DFT results

| Formula | Functional | Remark | Conduction offset (film less substrate) [eV] | measured |
|---|---|---|---|---|
| zinc-blende BeTe (110)/cubic GaP (110) stack | hybrid DFT (HSE06) | this method missed its lab check | 0.61 | - |
| cubic GaAs (100)/zinc-blende BeTe (100) stack, coincidence cell 2 | r²SCAN+rVV10 with HSE06 band edges | this method missed its lab check | -1.07 | - |
| cubic CdTe (110)/cubic InSb (110) stack | r²SCAN+rVV10 with HSE06 band edges | this method missed its lab check | 0.47 | - |
| cubic AlAs (110)/cubic GaAs (110) stack | r²SCAN+rVV10 with HSE06 band edges | this method missed its lab check | 0.03 | the interface of GaAs with AlAs: conduction band offset 0.29 eV (AlAs's edge is the higher, 300 K) |